DFT results

| Compound | Space group | Method | Magnetic moment per atom [μ_B/atom] |
|---|---|---|---|
| TaFeIrAl | No. 216 | DFT-LDA | 0.2 |